DFT results

Calculations on a Ga atom (with a share of the trapped electrons; neighbours O at 1.88, 1.91 and 1.92 Å; nearest metal In at 2.65 Å; 3.42 Å from the defect) at interstitial H (charge -1; as a hydroxyl; nearest metals In at 2.4 Å, Ga at 2.4 Å, In at 2.6 Å, In at 2.6 Å and In at 3.1 Å) in amorphous In-Ga-O with In:Ga = 2:1 with r²SCAN (remark: a learned potential made the glass; metals trap two of the electrons, and in HSE06 such forms are almost never as stable as charge +1; includes a lasting rearrangement of the glass) yield a gain ΔNs in sphere-integrated s-state occupation, referenced to the same atom in the defect-free system of 0.15.
Calculations on a Ga atom (with a share of the trapped electrons; neighbours O at 1.81, 1.85, 1.87 and 1.94 Å; nearest metal Ga at 2.77 Å; 3.61 Å from the defect) at an O vacancy (charge 0; the missing O was bonded to 3 Ga; nearest metals Ga at 2.1 Å, Ga at 2.1 Å, Ga at 2.3 Å, Ga at 3.0 Å and Ga at 3.2 Å) in a-Ga2O3 with r²SCAN (remark: a learned potential made the glass) yield a gain ΔNs in sphere-integrated s-state occupation, referenced to the same atom in the defect-free system of 0.04.
Calculations on an In atom (with a share of the trapped electrons; neighbours O at 2.06, 2.07, 2.23 and 2.27 Å; nearest metal In at 2.66 Å; 2.91 Å from the defect) at interstitial H (charge -1; as a hydroxyl; nearest metals Zn at 2.4 Å, Zn at 2.5 Å, In at 2.9 Å, Zn at 3.0 Å and In at 3.1 Å) in amorphous In-Zn-O with In:Zn = 1:2 with r²SCAN (remark: a learned potential made the glass; it may ionize in a larger cell; metals trap two of the electrons, and in HSE06 such forms are almost never as stable as charge +1; includes a lasting rearrangement of the glass) yield a gain ΔNs in sphere-integrated s-state occupation, referenced to the same atom in the defect-free system of 0.10.
With r²SCAN, we obtain for a Zn atom (with a share of the trapped electrons; neighbours O at 1.95, 1.97 and 2.07 Å; nearest metal Zn at 2.48 Å; 1.73 Å from the defect) at an O vacancy (charge 0; the missing O was bonded to 4 Zn; nearest metals Zn at 1.4 Å, Zn at 1.4 Å, Zn at 1.7 Å, Zn at 3.1 Å and Zn at 3.4 Å) in amorphous Ga-Zn oxide (Ga:Zn = 1:2) (remark: a learned potential made the glass) a gain ΔNs in sphere-integrated s-state occupation, referenced to the same atom in the defect-free system of 0.06.
Calculations on an In atom (with a share of the trapped electrons; neighbours O at 2.06, 2.21 and 2.33 Å; nearest metal Ga at 2.70 Å; 2.45 Å from the defect) at interstitial H (charge -1; as a hydroxyl; nearest metals Zn at 2.3 Å, Zn at 2.4 Å, In at 2.4 Å, Zn at 2.5 Å and Ga at 3.3 Å) in a-InGaZnO (In:Ga:Zn = 2:1:2) with r²SCAN (remark: a learned potential made the glass; it may ionize in a larger cell; metals trap two of the electrons, and in HSE06 such forms are almost never as stable as charge +1) yield a gain ΔNs in sphere-integrated s-state occupation, referenced to the same atom in the defect-free system of 0.29.
With r²SCAN, we obtain for an In atom (with a share of the trapped electrons; neighbours O at 2.12, 2.15 and 2.26 Å; nearest metal Zn at 2.80 Å; 1.91 Å from the defect) at an O vacancy (charge 0; the missing O was bonded to 2 In and 2 Zn; nearest metals Zn at 1.8 Å, In at 1.9 Å, Zn at 2.1 Å, In at 2.4 Å and Ga at 3.4 Å) in a-InGaZnO (In:Ga:Zn = 4:2:3) (remark: a learned potential made the glass) a gain ΔNs in sphere-integrated s-state occupation, referenced to the same atom in the defect-free system of 0.11.
Calculations on an In atom (with a share of the trapped electrons; neighbours O at 2.13, 2.18, 2.19, 2.28 and 2.36 Å; nearest metal In at 2.92 Å; 2.16 Å from the defect) at an O vacancy (charge 0; the missing O was bonded to 4 In; nearest metals In at 1.9 Å, In at 2.2 Å, In at 2.3 Å, In at 2.7 Å and In at 3.9 Å) in a-InGaZnO (In:Ga:Zn = 4:1:1) with r²SCAN (remark: a learned potential made the glass) yield a gain ΔNs in sphere-integrated s-state occupation, referenced to the same atom in the defect-free system of 0.06.
Calculations on an In atom (with a share of the trapped electrons; neighbours O at 2.20, 2.28, 2.29 and 2.31 Å; nearest metal Zn at 2.73 Å; 1.7 Å from the defect) at an O vacancy with one H 3.4 Å away (charge -1; as H on metal; the missing O was bonded to 3 In and 1 Zn; the metals nearest to the vacant site are In at 1.7 Å, Zn at 2.0 Å, Zn at 2.2 Å, Zn at 2.7 Å and Zn at 3.0 Å) in amorphous In-Zn-O with In:Zn = 1:3 with r²SCAN (remark: a learned potential made the glass; it may ionize in a larger cell; metals trap two of the electrons, and in HSE06 such forms are almost never as stable as charge +1) yield a gain ΔNs in sphere-integrated s-state occupation, referenced to the same atom in the defect-free system of 0.21.
Calculations on a Zn atom (with a share of the trapped electrons; neighbours O at 1.95, 1.98 and 2.03 Å; nearest metal Zn at 2.45 Å; 2.58 Å from the defect) at interstitial H (charge -1; as a hydroxyl; nearest metals Zn at 2.3 Å, Ga at 2.4 Å, Ga at 2.5 Å, Zn at 2.6 Å and Ga at 3.3 Å) in amorphous Ga-Zn-O with Ga:Zn = 2:1 with r²SCAN (remark: a learned potential made the glass; it may ionize in a larger cell; metals trap two of the electrons) yield a gain ΔNs in sphere-integrated s-state occupation, referenced to the same atom in the defect-free system of 0.06.
With r²SCAN, we obtain for an In atom (with a share of the trapped electrons; neighbours O at 2.14, 2.17, 2.22 and 2.37 Å; nearest metal Zn at 2.55 Å; 3.0 Å from the defect) at an O vacancy holding one H (charge -1; as H on metal; the missing O was bonded to 4 Zn; nearest metals Zn at 1.9 Å, Zn at 1.9 Å, Zn at 2.0 Å, Zn at 2.5 Å and In at 3.0 Å) in amorphous In-Zn oxide (In:Zn = 1:5) (remark: a learned potential made the glass; it may ionize in a larger cell; metals trap two of the electrons, and in HSE06 such forms are almost never as stable as charge +1) a gain ΔNs in sphere-integrated s-state occupation, referenced to the same atom in the defect-free system of 0.15.
Calculations on an In atom (with a share of the trapped electrons; neighbours O at 2.18, 2.18, 2.20, 2.20 and 2.47 Å; nearest metal In at 2.89 Å; 1.91 Å from the defect) at an O vacancy (charge 0; the missing O was bonded to 2 In and 2 Zn; nearest metals In at 1.6 Å, In at 1.9 Å, Zn at 2.3 Å, Zn at 2.7 Å and Zn at 2.9 Å) in a-InGaZnO (In:Ga:Zn = 5:1:6) with r²SCAN (remark: a learned potential made the glass) yield a gain ΔNs in sphere-integrated s-state occupation, referenced to the same atom in the defect-free system of 0.05.
Calculations on a Ga atom (with a share of the trapped electrons; neighbours O at 1.86, 1.91 and 2.28 Å; H at 1.79 Å; nearest metal Ga at 2.47 Å; 1.38 Å from the defect) at an O vacancy holding one H (charge -1; as H on metal; the missing O was bonded to 2 Ga; nearest metals Ga at 1.4 Å, Ga at 1.7 Å, Ga at 2.6 Å, In at 2.9 Å and In at 3.5 Å) in amorphous In-Ga-O with In:Ga = 1:2 with r²SCAN (remark: a learned potential made the glass; metals trap two of the electrons, and in HSE06 such forms are almost never as stable as charge +1) yield a gain ΔNs in sphere-integrated s-state occupation, referenced to the same atom in the defect-free system of 0.06.
Calculations on an In atom (with a share of the trapped electrons; neighbours O at 2.13, 2.13, 2.21 and 2.27 Å; nearest metal In at 2.92 Å; 5.44 Å from the defect) at interstitial H (charge -1; as a hydroxyl; nearest metals In at 2.6 Å, In at 2.7 Å, In at 2.7 Å, In at 2.7 Å and In at 2.9 Å) in a-In2O3 with r²SCAN (remark: a learned potential made the glass; it may ionize in a larger cell; metals trap two of the electrons, and in HSE06 such forms are almost never as stable as charge +1) yield a gain ΔNs in sphere-integrated s-state occupation, referenced to the same atom in the defect-free system of 0.09.
With r²SCAN, we obtain for an In atom (with a share of the trapped electrons; neighbours O at 2.14, 2.15, 2.18 and 2.32 Å; nearest metal Ga at 2.59 Å; 2.27 Å from the defect) at an O vacancy holding one H (charge -1; as H on metal; the missing O was bonded to 2 In, 1 Ga and 1 Zn; nearest metals Zn at 2.0 Å, Ga at 2.1 Å, In at 2.3 Å, In at 2.5 Å and In at 3.2 Å) in a-InGaZnO (In:Ga:Zn = 3:1:1) (remark: a learned potential made the glass; it may ionize in a larger cell; metals trap two of the electrons, and in HSE06 such forms are almost never as stable as charge +1) a gain ΔNs in sphere-integrated s-state occupation, referenced to the same atom in the defect-free system of 0.15.
Calculations on an In atom (with a share of the trapped electrons; neighbours O at 2.07, 2.10, 2.26 and 2.29 Å; nearest metal In at 2.83 Å; 1.98 Å from the defect) at an O vacancy holding one H (charge -1; as H on metal; the missing O was bonded to 2 In and 2 Zn; nearest metals In at 1.7 Å, In at 2.0 Å, Zn at 2.3 Å, Zn at 2.9 Å and Ga at 3.6 Å) in a-InGaZnO (In:Ga:Zn = 5:1:3) with r²SCAN (remark: a learned potential made the glass; it may ionize in a larger cell; metals trap two of the electrons, and in HSE06 such forms are almost never as stable as charge +1) yield a gain ΔNs in sphere-integrated s-state occupation, referenced to the same atom in the defect-free system of 0.11.
Calculations on a Ga atom (with a share of the trapped electrons; neighbours O at 1.91, 1.98 and 1.98 Å; nearest metal Ga at 2.54 Å; 1.79 Å from the defect) at an O vacancy holding one H (charge -1; as H on metal; the missing O was bonded to 1 In and 2 Ga; nearest metals Ga at 1.7 Å, Ga at 1.8 Å, In at 2.4 Å, Zn at 2.8 Å and Zn at 3.2 Å) in a-InGaZnO4 with r²SCAN (remark: a learned potential made the glass; metals trap two of the electrons, and in HSE06 such forms are almost never as stable as charge +1) yield a gain ΔNs in sphere-integrated s-state occupation, referenced to the same atom in the defect-free system of 0.14.
Calculations on a Zn atom (with a share of the trapped electrons; neighbours O at 1.98 and 1.98 Å; H at 1.67 Å; nearest metal In at 2.57 Å; 1.53 Å from the defect) at an O vacancy with one H 2.0 Å away (charge -1; as H on metal; the missing O was bonded to 3 In and 1 Zn; the metals nearest to the vacant site are Zn at 1.5 Å, In at 2.0 Å, In at 2.3 Å, In at 2.8 Å and In at 3.0 Å) in amorphous In-Zn-O with In:Zn = 1:1 with r²SCAN (remark: a learned potential made the glass; it may ionize in a larger cell; metals trap two of the electrons, and in HSE06 such forms are almost never as stable as charge +1) yield a gain ΔNs in sphere-integrated s-state occupation, referenced to the same atom in the defect-free system of 0.08.
Calculations on a Ga atom (with a share of the trapped electrons; neighbours O at 1.90, 1.91 and 1.95 Å; nearest metal Ga at 2.50 Å; 1.36 Å from the defect) at an O vacancy (charge 0; the missing O was bonded to 3 Ga; nearest metals Ga at 1.4 Å, Ga at 1.8 Å, Ga at 2.2 Å, Ga at 3.4 Å and Ga at 3.4 Å) in amorphous In-Ga-O with In:Ga = 1:5 with r²SCAN (remark: a learned potential made the glass) yield a gain ΔNs in sphere-integrated s-state occupation, referenced to the same atom in the defect-free system of 0.12.
Calculations on an In atom (with a share of the trapped electrons; neighbours O at 2.07, 2.15, 2.23 and 2.62 Å; H at 2.18 Å; nearest metal In at 2.97 Å; 1.72 Å from the defect) at an O vacancy holding one H (charge -1; as H on metal; the missing O was bonded to 4 In; nearest metals In at 1.7 Å, In at 2.4 Å, In at 2.4 Å, In at 2.8 Å and Zn at 3.4 Å) in amorphous In-Zn-O with In:Zn = 5:1 with r²SCAN (remark: a learned potential made the glass; metals trap two of the electrons, and in HSE06 such forms are almost never as stable as charge +1) yield a gain ΔNs in sphere-integrated s-state occupation, referenced to the same atom in the defect-free system of 0.09.